Formula  Case  Theory  Remark  Bond-averaged Cl-Mg ICOHP for added Cl atoms with Mg coordination number 3 [eV]  avg. Cl-Mg bond order from ICOBI, added Cl on 3 Mg
MgO(111) pre-hydroxylated to 13.1 bridging OH per nm², with 4.4 HCl per nm² subsequently adsorbed  A = 0.92 nm² per surface cell  r²SCAN+rVV10  a rebuilt layer, which a real surface needn't reach; from a provisional projection  -1.11  0.13